DFT results

| Compound | Space group | Theory | Remark | net magnetization [μB/atom] |
|---|---|---|---|---|
| TaRe | Pm-3m, cubic | r2SCAN | - | 0.0 |
| SrHgBiSb | I4/mmm, tetragonal | r2SCAN+rVV10 | - | 0.0 |
| Sc<sub>2</sub>TiN<sub>3</sub> | P-3m1, trigonal | PBEsol | - | 0.0 |
| KY(TeO<sub>3</sub>)<sub>2</sub> | Pnma, orthorhombic | r2SCAN | - | 0.0 |
| LaGeSi | I-4m2, tetragonal | r2SCAN | - | 0.0 |
| S phase (MgCuAl<sub>2</sub>) | - | r2SCAN | - | 0.0 |
| Cs<sub>4</sub>OCl<sub>2</sub> | C2/m, monoclinic | r2SCAN+rVV10 | - | 0.0 |
| TlC4N3 | P-1 | r2SCAN | - | 0.0 |
| copper tantalum telluride | P-43m, cubic | HSE06 | - | 0.0 |
| K<sub>4</sub>OCl<sub>2</sub> | I4/mmm, tetragonal | r2SCAN | - | 0.0 |
| KTaO2Cl2 | P4/mmm | r2SCAN | - | 0.0 |
| ReAlGe | P4/nmm, tetragonal | r2SCAN+rVV10 | - | 0.0 |
| Na<sub>2</sub>InPb | Pmmm, orthorhombic | PBEsol | - | 0.0 |
| LiTl<sub>2</sub>YCl<sub>6</sub> | R-3, rhombohedral | r2SCAN+rVV10 | - | 0.0 |
| lead magnoniobate | Cmmm, orthorhombic | r2SCAN | - | 0.0 |
| Tl<sub>2</sub>Ba<sub>2</sub>O<sub>3</sub> | R-3m, rhombohedral | r2SCAN | - | 0.0 |
| MgPdAl | P-62m, hexagonal | r2SCAN | - | 0.0 |
| Nb<sub>3</sub>Co<sub>2</sub>B<sub>6</sub> | C2/m, monoclinic | r2SCAN | the magnetic order is undecided | 0.0 |
| KSn2F5 | P3 | r2SCAN | - | 0.0 |
| cubic antiperovskite manganese copper nitride | - | r2SCAN | the magnetic order is undecided | 2.1 |
| Pd<sub>2</sub>TeI<sub>2</sub> | Cccm, orthorhombic | r2SCAN+rVV10 | - | 0.0 |
| potassium fluoroselenite | P2<sub>1</sub>/m, monoclinic | r2SCAN+rVV10 | - | 0.0 |
| Ba<sub>3</sub>GeN | Pnma, orthorhombic | r2SCAN | - | 0.2 |
| ordered Sn<sub>0.2</sub>Si<sub>0.8</sub> | Pnma, orthorhombic | HSE06+D3 | - | 0.0 |
| K2CaH4 | I4/mmm | r2SCAN+rVV10 | - | 0.0 |
| copper aluminium ditelluride | P-4m2, tetragonal | r2SCAN | - | 0.0 |
| ZnWO<sub>2</sub>Cl<sub>4</sub> | I-4m2, tetragonal | optB86b-vdW | - | 0.0 |
| thallium antimony ditelluride | R-3m, rhombohedral | rev-vdW-DF2 | - | 0.0 |
| antiperovskite Sc<sub>3</sub>AlN | - | r2SCAN+rVV10 | - | 0.0 |
| Cu6W5S10Br6 | Cm | r2SCAN+rVV10 | - | 0.0 |
| Li<sub>2</sub>VO<sub>3</sub> | C2/m, monoclinic | r2SCAN | - | 0.0 |
| ordered Hf<sub>0.5</sub>Ti<sub>0.5</sub>C | R-3m, rhombohedral | PBE | - | 0.0 |